r²SCAN+rVV10 run on low-cristobalite SiO₂(101) (single-silanol coverage: 4.9 nm⁻²), loss peak (mostly the C-H stretch of CH bonded to two C and Ru) in the infrared difference spectrum (after less before, reacting groups only, field normal to the surface, 20 cm-1 line width) of the step O-Ru(C5H5)* + H2O → O-Ru(OH)* + CpH (earlier: RuCp2 binds at O-H and loses Cp as CpH), 1.6 nm² cell (remark: such values missed their lab check in r2SCAN+rVV10; the product may have lower forms) finished: harmonic normal-mode frequency = 3216 cm⁻¹
PBEsol run on H-terminated Si(110) (apart from the reaction site), band of the bend of SiH bonded to three Si (the lower in wavenumber of 2 such; one mode per cell) at the reacting site after the step Si2H6(g) → SiH3* + SiH3* (at two bonded surface atoms (bare Si and bare Ge)), 1.3 nm² cell (remark: the product may have lower forms) finished: harmonic normal-mode frequency = 575 cm⁻¹
HSE06 at r²SCAN's lattice run on CuAu-type In₀.₅Ga₀.₅As, Sn_In–C_As, In and Ga in alternate (001) planes (the real alloy is mostly random), charge 0, Cs symmetry, local vibrational mode: the highest of 3 finished: harmonic frequency calculated in the 64-atom host supercell with one k-point = 547 cm⁻¹
r²SCAN+rVV10 run on hydroxyl-covered (0001) face of alpha-Al₂O₃ with 15.3 bridged OH groups/nm², loss peak (mostly the O-H stretch of OH bonded to two Al) in the infrared difference spectrum (after less before, reacting groups only, field normal to the surface, 20 cm-1 line width) of the step O-SiMe3* + TiCl4 → O-TiCl3* + SiMe3Cl (earlier: SiMe3(NMe2) binds at O-H and loses NMe2 as HNMe2), 1.4 nm² cell (remark: such values missed their lab check in r2SCAN+rVV10; the product may have lower forms) finished: harmonic normal-mode frequency = 3800 cm⁻¹